{"compound": "amorphous In-Ga-Zn oxide (In:Ga:Zn = 3:2:1)", "system": "In atom (bonded to 6 O; 3.31 Å from the defect) at interstitial H (charge +1; as a hydroxyl; nearest metals Zn at 2.3 Å, Ga at 2.4 Å, In at 2.6 Å, Ga at 3.0 Å and In at 3.0 Å)", "method": "r²SCAN", "remark": "not checked against measurements; a learned potential made the glass; without the cell's charged background, about 0.2 eV higher per unit of positive charge; with the core hole its sign may differ", "initial-state In 1s binding-energy shift (relative to its element's mean in the defect-free film) [eV]": 0.23, "initial-state In 1s binding-energy shift (relative to the same atom without the defect) [eV]": -0.02}